Simulation summary

titanium vanadium oxide (TiVO4) [C2221, orthorhombic]
functional: r²SCAN+D3(BJ)
magnetization M: 0.2 μB per atom

copper indium oxide (CuInO3) [R3m, rhombohedral], (11-20) surface plane, 5.1 Å film
functional: DFT-HSE06
CBM depth below vacuum: 5.3 eV

spinel cadmium aluminate
functional: SCAN+rVV10
V/N: 10 Å³ per atom

intermetallic BaMgAu2Zn [I-4m2, tetragonal], (100) surface plane, 6.5 Å film
functional: r²SCAN+SOC
work function: 3.3 eV

RhIn2 [P-62m], (10-10) surface, 6.4 Å film
functional: DFT-r2SCAN
surface energy σ: 1.1 J/m²

Pt2NiSi4 [R-3m], (11-20) surface, 9.4 Å film
functional: DFT-HSE06
work function: 5.0 eV

intermetallic MnRuIn2Sn2 [P4212, tetragonal]
functional: MACE-MPA-0 (machine-learned potential)
vt (polycrystal): 2.096 km s⁻¹
θD from elastic constants: 255.0 K

MgZrO3 (magnesium zirconate) [R-3, rhombohedral], (0001) surface plane, 9.4 Å film
functional: DFT-r2SCAN
CBM depth below vacuum: 1.1 eV